Calculated properties

We ran LAK on monoclinic MoNb2Se8W (space group #6) (remark: doubtful: it includes the strain energy of another functional's geometry) and found that its formation energy referenced to the R3m phases of NbMoSe4 and NbWSe4 is -2.092 meV per atom.